Calculated properties

1. MgMo9Zn7Al18Ge(3 0 2) surface (P1): r²SCAN surface energy σ 1.8 J m⁻²
2. NiIrSi2(1 0 1) surface (Pmn21), nonmagnetic calculation: r2SCAN+rVV10 surface energy σ 2.1 J m⁻²
3. Lu2Mo3O12(1 0 1) surface (P-421m): r²SCAN surface energy σ 0.6 J m⁻²
4. GaSi3C3N (Pmm2), (100) surface: r²SCAN surface energy σ 3.2 J m⁻²
5. La4O4SeS2(0 1 3) surface (Amm2): r²SCAN surface energy σ 0.8 J m⁻²
6. Co2AlB2 (Cmmm), (111) surface: r²SCAN surface energy σ 1.6 J m⁻²
7. PdTi5Si12O36(3 1 0) surface (C2): r²SCAN surface energy σ 1.1 J m⁻²
8. LaPrNi8Ru2(1 3 2) surface (C222): r²SCAN surface energy σ 1.9 J m⁻²